formula	system	theory	minimum carbon–oxygen separation within the combined coordination environment of C and its starting site [Å]	C–O bond-stretching force constant (closest O atom among the neighbours of C and of its original site) [eV/Å²]	interatomic distance from C to each of its 2 nearest Ga among the neighbours of C and of its original site [Å]	C–Ga bond-stretching force constant k (2 closest Ga among the neighbours of C and of its original site) [eV/Å²]	interatomic distance from C to its 3rd nearest Ga among the neighbours of C and of its original site [Å]	C–Ga bond-stretching force constant (3rd closest Ga atom among the neighbours of C and of its original site) [eV/Å²]
monoclinic Ga2O3	C-on-O substitution, three-coordinate oxygen site bonded to two tetrahedral gallium atoms, charge-neutral, carbon displaced from the site on relaxation	r²SCAN	1.62	4.3	1.94	12.9	1.98	11.3